First-principles data

monoclinic HfO2, interstitial Cu (Cu_i), charge +2, spin 1/2, about Ci symmetry, nucleus: Hf with 7 O at 2.04 to 2.20 Å, 2.96 Å from the atom with the most spin, mean of 2 alike by PBEsol on HSE06 geometries (remark: hardly checked against measurements for such a metal; the isotropic part lacks core polarization) → isotropic hyperfine coupling constant of ¹⁷⁷Hf -4.26 MHz, ¹⁷⁷Hf anisotropic hyperfine parameter b (A∥ = a + 2b) 0.22 MHz
monoclinic HfZrO4 (Pc, #7), vacancy–vacancy complex (v_O–v_O), polar orthorhombic phase, Hf and Zr in alternate (001) planes, charge +1, spin 1/2, on the O site with 1 Hf and 2 Zr at a mean 2.11 Å and the O site with 2 Hf and 2 Zr at a mean 2.19 Å, about C1 symmetry, nucleus: Hf with 6 O at 2.03 to 2.24 Å, 3.91 Å from the atom with the most spin by PBEsol on HSE06 geometries (remark: the isotropic part lacks core polarization) → isotropic hyperfine coupling constant of ¹⁷⁷Hf 89.1 MHz, ¹⁷⁷Hf anisotropic hyperfine parameter b (A∥ = a + 2b) 7.40 MHz
zircon-type HfSiO4, Hf vacancy defect (v_Hf), charge -3, spin 1/2, about Cs symmetry, nucleus: Hf with 8 O at 2.11 to 2.26 Å, 4.56 Å from the atom with the most spin by HSE06 (remark: this charge is never the stable one; the isotropic part lacks core polarization) → isotropic hyperfine coupling constant of ¹⁷⁷Hf -1.48 MHz, ¹⁷⁷Hf anisotropic hyperfine parameter b (A∥ = a + 2b) -0.06 MHz